## InBO2 [R-3c]
DFT-r2SCAN results
effective hole mass m_h* along the direction of largest mass: 2.13 m_e
splitting between the top two valence bands at the VBM: 0.64 eV
minimum CB to CB+1 separation ΔE_min around the CBM: 0.00 eV
smallest energy separation to the next band among states near the valence band maximum: 0.27 eV
splitting between the spin-up and spin-down conduction band minima: 0.00 eV
energy separation between the VBM and the opposite-spin valence band edge: 0.00 eV

## Be(N₃)Cl [P-6]
r²SCAN, of the electrons alone, at long wavelengths results
refractive index anisotropy (Δn): 0.076
real part of the refractive index: 1.602

## Li7Rh [Fm-3m]
anisotropic Eliashberg theory in PBEsol results
T_c (aniso. Eliashberg): 0.2 K

## Li2Ni2TiO5 [C2/m]
DFT-r2SCAN results
crystal density: 4.93 g/cm³
energy above the lowest-energy combination of other phases: 23 meV/atom
cohesive energy: 5.30 eV per atom

## Sc₂Pd₆H [P4/mmm]
DFT-r2SCAN results
total magnetic moment per atom: 0.00 μ_B/atom

## Zr₃ReIn₂ [P4/mmm]
DFT-PBEsol results
volume per atom: 20.3 Å³ per atom

## BeThN₂ [R-3m]
r²SCAN+rVV10 results
crystal density: 6.84 g/cm³
cohesive energy: 6.47 eV per atom
observed: BeThN2 (hexagonal): density = 9.464 g/cm³ (X-ray density)

## ThTiO4 [P21/c], temperature: 300
Boltzmann equation in r²SCAN results
average lattice thermal conductivity at 300 K (r2SCAN): 2.93 W m-1 K-1
minimum over directions of the lattice thermal conductivity κ_l at 300 K from r2SCAN Boltzmann transport: 2.38 W m-1 K-1
r2SCAN Boltzmann-transport lattice thermal conductivity anisotropy (highest/lowest direction) at 300 K: 1.38
r2SCAN average phonon linewidth-to-frequency ratio at 300 K: 3.0 %
ratio of coherence conductivity κ_c to total lattice thermal conductivity κ_L at 300 K (BTE with the r2SCAN functional): 20 %

## NaP5 [P21/m]
r²SCAN+rVV10 results
theoretical smallest direct band-gap energy E_g,dir: 1.19 eV

## AgAuBr₂Cl₂ [C2/c]
vdW-DF-cx results
ΔH_f: -0.33 eV per atom

## yttrium fluoroselenide [Cmcm]
derived from perturbation theory for the dielectric response (r²SCAN) results
largest minus intermediate principal index of refraction: 0.307

## ScCuCdP₂ [P3m1]
HSE06 with spin-orbit coupling results
theoretical energy band gap: 0.11 eV

## CaSiO₂(OH)₂ [Fdd2]
r²SCAN+rVV10 results
crystal density: 2.90 g/cm³
cohesive energy: 5.36 eV per atom
observed: CaSiO2(OH)2 (tobermorite): density = 2.44 g/cm³

## PtAu [P6₃/mmc]
DFT-PBEsol results
total magnetic moment per atom: 0.00 μ_B/atom

## RbBiF₄ [R-3m]
DFT-HSE06 results
theoretical smallest direct band-gap energy E_g,dir: 6.12 eV

## CaPd3C [Pm-3m]
DFT-r2SCAN results
crystal density: 8.06 g/cm³
energy above the lowest-energy combination of other phases: 255 meV/atom
cohesive energy: 4.60 eV per atom
electronic DOS g(E_F): 0.75 per eV per atom

## LiV2Os [Fm-3m]
DFT-r2SCAN results
largest site-resolved magnetic moment: 1.33 μB
saturation magnetic polarisation J_s: 0.00 T
magnitude of the spin polarisation of the Fermi-level density of states: 0.0 %
FM stabilisation energy against the most favourable competing order: -21.1 meV per magnetic atom

## Au(NH₃)Br [P2₁/m]
r²SCAN+D4 results
crystal density: 5.65 g/cm³
energy above the lowest-energy combination of other phases: 80 meV/atom

## LiZn₂BO₄ [Pnma]
DFT-r2SCAN results
ΔH_f: -2.07 eV per atom

## Li2HgSiSe4 [I-42m]
DFT-HSE06 results
total magnetic moment per atom: 0.00 μ_B/atom

## CsRbAu [Cmcm]
r²SCAN, for the best-conducting or the mean polarisation results
energy ħω_pl of the lowest plasma resonance (highest-conductivity or mean polarisation): 1.60 eV

## Ba₂MgF₆ [Fm-3m]
DFT-r2SCAN results
volume per atom: 14.8 Å³ per atom

## BeHfSe3 [Cmc21]
rev-vdW-DF2 results
crystal density: 6.20 g/cm³
energy above the lowest-energy combination of other phases: 116 meV/atom

## LiTl2GaF6 [Fm-3m]
DFT-r2SCAN results
crystal density: 7.20 g/cm³
energy above the lowest-energy combination of other phases: 10 meV/atom
cohesive energy: 4.00 eV per atom